Formula; System; Theory; Remark; Result
thermal atomic layer deposition of NiSi2 from NiCl2 followed by SiH2Cl2 on the Si-terminated NiSi2(111) surface; doses: 10 Pa for 2 s then 100 Pa for 10 s, with 5 s purges; a mean-field microkinetic model on RPBE//rev-vdW-DF2 (worse than guessing on published processes); "this model missed its lab check; growth may be false or begin too cold, as the functionals may put it too far downhill; growth from the precursor alone may be false; some by-products' volatility is assumed; saturation is unsure, as dense layers rebuild the surface; no growth of NiSi2"; "net Ni deposition per ALD cycle at 200 °C 0.00 atoms/nm²; net Si deposition per ALD cycle at 200 °C 0.00 atoms/nm²; net Ni deposition per ALD cycle at 400 °C 0.0054 atoms/nm²"
thermal ALD of NiSi on Ni/Si-terminated NiSi(010) (axes b < a < c) from NiCl2, then SiH4, then H2; doses: 10 Pa for 2 s then 100 Pa for 10 s then 100 Pa for 10 s, with 5 s purges; a mean-field microkinetic model on optB88-vdW//rev-vdW-DF2 (worse than guessing on published processes); "this model missed its lab check; growth may be false or begin too cold, as the functionals may put it too far downhill; growth from the precursor alone may be false; some by-products' volatility is assumed; saturation is unsure, as dense layers rebuild the surface; self-limited growth, off the film's composition; the amount may depend on the film's assumed reach"; "net Ni deposition per ALD cycle at 100 °C 23 atoms/nm²; net Si deposition per ALD cycle at 100 °C 46 atoms/nm²; net Ni deposition per ALD cycle at 200 °C 25 atoms/nm²; net Si deposition per ALD cycle at 200 °C 50 atoms/nm²"